Computed values

crystal; symmetry; system; experiment; method; remark; result
ordered SbSI₀.₇₅Cl₀.₂₅; Cm, monoclinic; -; -; PET-OMat-S+D3(BJ) (machine-learned potential); without LO-TO splitting; highest zone-center phonon 268 cm⁻¹
Ba₄BiAsO₈; Cmmm, orthorhombic; -0.75% axial strain in the [100] direction; -; MACE-MPA-0 (machine-learned potential); -; "energy relative to the unstrained cell 0.306 meV/atom; uniaxial stress, positive in tension -0.763 GPa"
ScCuTe₂; R3m, rhombohedral; -; -; r2SCAN; -; volume 26 Å³ per atom
TiAg2; P4/nmm; -; -; r2SCAN; -; volume 17 Å³ per atom
zirconium dialuminide; P6/mmm, hexagonal; -; -; r2SCAN; -; volume 18 Å³ per atom
CrIr₃; Pm3̄m, cubic; (110)-plane biaxial strain: -1.5%; -; r2SCAN; -; "density of states within about 0.2 eV of the Fermi level 0.644 states/eV per atom; mean Fermi velocity 6.099 10⁵ m/s; spin polarisation near the Fermi level 41.78 %; largest spin moment on one atom 2.318 μB; energy relative to the unstrained cell 14.56 meV/atom; mean in-plane stress, positive in tension -11.66 GPa"
ordered Ge₀.₅Si₂.₅C; Pmm2, orthorhombic; +2.4% axial strain in the [100] direction; -; HSE06; doubtful; calculated band gap 0.3 eV
Cu₂HgSnS₂Te₂; Fmm2, orthorhombic; -; -; HSE06; -; formation energy -0.3 eV per atom
SrPbO₂; Pmmn, orthorhombic; -; -; DD-r2SCANH; -; calculated smallest direct gap 2.855 eV
Zr2TiS3H3Cl3; Cm; -; -; DD-r2SCANH; -; calculated smallest direct gap 2.749 eV
ordered Mg₀.₇₅Zn₀.₂₅O; P4/nmm, tetragonal; (001)-plane biaxial strain: -0.75%; -; r2SCAN; -; "energy relative to the unstrained cell 1.233 meV/atom; mean in-plane stress, positive in tension -2.596 GPa"
CaScTaAu2; I-4m2; -; -; rSCAN; -; volume 23 Å³ per atom
ZrNbAlC; P3̄m1, trigonal; -; -; HSE06; -; volume 16 Å³ per atom
RuPt3; Pmmm; -; -; PBEsol; -; formation energy 0.0 eV per atom
K₄GaBr₅; I4, tetragonal; (001)-plane biaxial strain: +1%; -; PET-MAD-S 1.6 (machine-learned potential); -; "energy relative to the unstrained cell 0.816 meV/atom; mean in-plane stress, positive in tension 0.355 GPa"
Cd3ZnS2Te2; Pmm2; -; -; PBEsol+D3(BJ); -; calculated band gap 0.4 eV
Cu₃AuN; Pm3̄m, cubic; -; -; LDA; -; density of states within about 0.2 eV of the Fermi level 0.459 states/eV per atom
LaRhAu₂; I4/mmm, tetragonal; -; -; PBEsol; -; formation energy -0.6 eV per atom
Ca2Rh3Ni; R-3m; -1% uniaxial strain along [1-100]; -; r2SCAN; without LO-TO splitting; highest zone-center phonon 260 cm⁻¹
chalcopyrite zinc tin nitride; I4̄2d, tetragonal; (001)-plane biaxial strain: -0.5%; -; HSE06; -; calculated band gap 1.2 eV
Pb4SnTe5; I4/mmm; -; -; HSE06; -; volume 34 Å³ per atom
ordered Sc₀.₈Ga₀.₂N; R3̄m, rhombohedral; -; -; HSE06; -; volume 11 Å³ per atom
K₂LaYTe₄; P2/m, monoclinic; -; -; r2SCAN; -; static dielectric constant 12
purple plague (AuAl₂); -; (111)-plane biaxial strain: -1%; unstrained AuAl2 (Fm-3m): band gap 0 eV (a metal, no gap); PBEsol; -; calculated band gap 0.0 eV
Al3B2As5; R3m; -; -; PBE0+SOC; -; calculated smallest direct gap 1.823 eV
fluorite-type platinum dialuminide; Fm3̄m, cubic; +2.25% shear deformation between [001] and [110]; -; MEAM (force field); -; "energy relative to the unstrained cell 2.695 meV/atom; shear stress 2.180 GPa"
Bi₂GeS; I4̄2d, tetragonal; -; -; r2SCAN; -; formation energy 0.2 eV per atom
CaZn₃Au₄; P4/mmm, tetragonal; -; -; HSE06; -; formation energy -0.3 eV per atom
B4NP2As; Cm; -; -; HSE06; -; volume 10 Å³ per atom
Au₄Se₄Br₃F; P1, triclinic; -; -; r2SCAN; -; hole mass (harmonic mean over directions) 1.508 m_e
HfMoC; P31m, trigonal; -; -; PBEsol; -; formation energy -0.5 eV per atom
eta-AuSn₄; Ccce, orthorhombic; uniaxial [100] strain of +3%, laterally clamped; -; MACE-MPA-0 (machine-learned potential); -; lowest optical phonon at the zone centre (negative if imaginary) 12.24 cm⁻¹